DFT results

| formula | space group | system | method | remark | result |
|---|---|---|---|---|---|
| Th2AlAu3 | P-6m2 | - | r²SCAN | - | ρ 13.11 g/cm³; average distance from each atom to its closest neighbor 2.882 Å; unit cell dimension a 4.723 Å; unit cell dimension c 7.096 Å; avg. NN distance at the Al site (3 neighbors) 2.727 Å |
| SnSi$_{2}$O$_{6}$ | C2 | - | LDA | doubtful: it includes the strain energy of another functional's geometry | formation energy from the elements -2.60 eV atom⁻¹ |
| NbVO$_{5}$ (niobium vanadium oxide) | Cm | under biaxial strain of +3% in the (001) plane, other dimensions fixed | GGA-PBEsol | doubtful | minimum first-shell distance around O 1.595 Å; d$_{max}$ from O to its first coordination shell 2.135 Å |
| In$_{6}$AlP$_{7}$ (indium aluminum phosphide) | I$\bar{4}$m2 | (001)-plane biaxial strain: +1.5% | MACE-MPA-0 (machine-learned potential) | - | strain energy per atom 2.881 meV atom⁻¹; mean in-plane stress σ$_{∥}$ (positive = tensile) 1.192 GPa |